{"formula": "barium iron nitride BaFeN3", "sg": "No. 26", "xc": "DFT-HSE06", "DOS near EF (about ±0.2 eV) [states/eV per atom]": 0.130}
{"formula": "B2 TaRu", "xc": "LDA (VWN)", "DOS near EF (about ±0.2 eV) [states/eV per atom]": 1.576, "mean Fermi velocity ⟨vF⟩ [10⁵ m/s]": 3.411}
{"formula": "intermetallic FeCoIn", "sg": "No. 107", "xc": "HISS", "DOS near EF (about ±0.2 eV) [states/eV per atom]": 0.344, "spin polarisation near the Fermi level [%]": -48.20, "maximum local spin moment [μ_B]": 3.167}
{"formula": "barium lanthanum carbide BaLaC", "sg": "No. 129", "xc": "MS-B86bl", "DOS near EF (about ±0.2 eV) [states/eV per atom]": 0.829}
{"formula": "molybdenum silicide MoSi", "sg": "No. 198", "xc": "PBEsol+SOC", "DOS near EF (about ±0.2 eV) [states/eV per atom]": 0.683}
{"formula": "GeSiC", "sg": "No. 119", "xc": "DFT-PBEsol", "DOS near EF (about ±0.2 eV) [states/eV per atom]": 0.218}
{"formula": "L12 Ni3Pt", "xc": "DFT-r2SCAN", "DOS near EF (about ±0.2 eV) [states/eV per atom]": 1.261, "spin polarisation near the Fermi level [%]": -76.71, "Voigt–Reuss–Hill shear modulus [GPa]": 93.46, "Young's modulus (Voigt–Reuss–Hill average) [GPa]": 246.5, "elastic constant C11 [GPa]": 324.1, "elastic constant C12 [GPa]": 177.7}
{"formula": "tungsten titanium telluride WTiTe4", "sg": "No. 35", "xc": "r2SCAN+rVV10", "DOS near EF (about ±0.2 eV) [states/eV per atom]": 0.521}
{"formula": "VNbCN", "sg": "No. 12", "case": "at 6 gigapascals", "xc": "DFT-PBEsol", "DOS near EF (about ±0.2 eV) [states/eV per atom]": 0.391}
{"formula": "TiRuCN", "sg": "No. 160", "xc": "LAK", "DOS near EF (about ±0.2 eV) [states/eV per atom]": 0.575, "mean Fermi velocity ⟨vF⟩ [10⁵ m/s]": 2.773}
{"formula": "intermetallic TaMoAuAl5", "sg": "No. 25", "case": "+0.5% equibiaxial strain in (100)", "xc": "vdW-DF-cx", "DOS near EF (about ±0.2 eV) [states/eV per atom]": 0.303}
{"formula": "intermetallic Ti2VPt", "sg": "No. 40", "xc": "r2SCAN+rVV10", "DOS near EF (about ±0.2 eV) [states/eV per atom]": 0.794}
{"formula": "intermetallic TiTaCo2Al4", "sg": "No. 25", "xc": "revTPSS", "DOS near EF (about ±0.2 eV) [states/eV per atom]": 0.387}
{"formula": "intermetallic AlNb3", "sg": "No. 71", "xc": "MS1", "DOS near EF (about ±0.2 eV) [states/eV per atom]": 0.966, "mean Fermi velocity ⟨vF⟩ [10⁵ m/s]": 3.384}
{"formula": "InAu2Sb", "sg": "P4/mmm", "xc": "DFT-HSE06", "DOS near EF (about ±0.2 eV) [states/eV per atom]": 0.328, "mean Fermi velocity ⟨vF⟩ [10⁵ m/s]": 12.15}
{"formula": "PdNiSi", "sg": "P4/nmm", "case": "on the lattice of PdNiGe", "xc": "r2SCAN+rVV10", "DOS near EF (about ±0.2 eV) [states/eV per atom]": 0.149}